compound  system  method  mean length of the O-Zr bonds to the surface [Å]  mean Bader charge of a molecule's largest adsorbed fragment [e]  change in the cell's dipole moment from the uninhibited surface (positive if its positive end points outward) [e Å]
monoclinic ZrO2(-111), hydroxylated (4.5 bridging OH per nm²)  inhibitor layer of butylphosphonic acid (bound by BuPO3H2 + OH* → PC4H10O3* + H2O), 1.33 nm² surface unit cell, packing density 0.8 molecules/nm²  r2SCAN+rVV10  2.20  -0.76  0.09